Simulation summary

Calculations on WSnO$_{5}$ (C2) (+2% uniaxial strain along [010]) with MS2 yield a theoretical smallest valence-to-conduction band gap at the same k-point of 2.667 eV.

With r2SCAN+D3(BJ), we obtain for S (elemental sulfur) (C2/c) (+4.5% shear strain between [010] and [001]) a directionally averaged hole effective mass (harmonic mean) of 0.454 m0, a strain energy of 1.845 meV per atom and a stress in shear of 0.533 GPa.

Calculations on Sn$_{2}$Sr$_{3}$GeF$_{18}$ (R32) with HSE06 yield an onset energy of strong light absorption (abs. coeff. 10/μm) of 8.780 eV, an optical reflectivity at a wavelength of 589 nm of 2.539 %, a refractive index at 589 nm of 1.379, an extinction coefficient at 589 nm of 0.000, a refractive index at 193 nm of 1.452 and an extinction coefficient at 193 nm of 0.000.

Calculations on GaAuSTe (P3m1) (on the lattice of InGaSTe) with LDA yield an average DOS within approximately ±0.2 eV of the Fermi level of 0.392 states/eV per atom.